In1 O4 W1 (space group Cmmm) / r2SCAN+rVV10 / density of states within about 0.2 eV of the Fermi energy 0.180 states/eV per atom
SnTe (tin(II) telluride) (space group Pnma) / HSE06 (remark: doubtful: it includes the strain energy of another functional's geometry) / heat of formation -0.27 eV atom⁻¹; vs experiment: SnTe (cubic, Fm-3m): formation enthalpy = -61.1 kJ/mol
BaAgF5 (space group P-1) / SevenNet-l3i5 (machine-learned potential) / bulk modulus 14 GPa
Ni4 S1, thin (001)-oriented layer, ≈10 Å thick, Ni → Pd substitution at the outermost Ni sites / WC / calculated energy gap 0.00 eV
ordered Ni3Si3.5Ge0.5 (space group Pm) / PET-OMat-S (machine-learned potential) / Hill shear modulus 45.00 GPa / isotropic Young's modulus in the Voigt–Reuss–Hill (VRH) scheme 122.8 GPa / highest phonon frequency at q = 0 for the cell used in the calculation 400.5 1/cm / mixing energy relative to Ni3Si4 and Ni3Ge4 in the R-3m structure 16.91 meV/atom / polycrystalline Poisson's ratio ν (Hill average) 0.364 / longitudinal wave speed c_L in a polycrystal 6.157 km/s
NaIrS2 (space group P-3m1), neutral Na vacancy, 36-atom cell, from the pure elements / vdW-DF (remark: doubtful: it includes the strain energy of another functional's geometry) / formation energy E_f 1.83 eV
Fe1 Pd1 Si2 Y1(100) slab (space group I-4m2), 7.9 Å thick layer / r2SCAN / magnetization M 0.37 μB/atom
Hf2Se (space group P63/mmc), (10-10) surface, 11.8 Å film / PET-OMat-S (machine-learned potential) / E_surf 1.77 J m⁻²
Ag2 In2 Pd1 Sc1 (space group I4/mmm) / HSE06 (remark: doubtful: it includes the strain energy of another functional's geometry) / mixing energy relative to In2ScPd3 and In2ScAg3 in the P4/mmm structure -22.08 meV/atom
Ag1 Bi1 Cl6 Cs1(100) slab (space group C2), 10.7 Å thick layer / r2SCAN+rVV10 (remark: doubtful: the cells may differ in a second way, such as a distortion that only some of them made, so their differences needn't come from the stated change) / workfunction 6.33 eV
Al5 Cu4 Ru1 (space group Cm), neutral aluminum vacancy (VAl) (next to 5 Al, 4 Cu and 2 Ru), 30 atoms per supercell, pure elements as reference / HSE06 (remark: doubtful: it includes the strain energy of another functional's geometry) / formation energy E_f 2.33 eV
Al2 C2 Ta3 Zr1 (space group P3m1), neutral tantalum-on-aluminum antisite defect (TaAl) (next to 6 Al and 6 Ta), 32 atoms per supercell, pure elements as reference / r2SCAN+SOC / formation energy E_f 1.09 eV